Calculated properties

Cl₂SSc₂Se(0 1 0) [P2/c]; r²SCAN+D4; valence band maximum below the vacuum level: 6.68 eV